Simulation summary

According to r2SCAN+rVV10, Li₂PtGa₂ (No. 166) has a theoretical density of 8.32 g/cm3, a decomposition energy (negative if stable) of -30 meV atom⁻¹, a cohesion energy of 3.74 eV atom⁻¹ and a density of states at the Fermi level of 0.24 per eV per atom.
When In2TiO5 (Pnma) is measured, the density is 6.25 g/cm³ (measured density). At the optB86b-vdW level, In2TiO5 (Imm2) shows a theoretical density of 5.50 g/cm3 and a decomposition energy (negative if stable) of 72 meV atom⁻¹.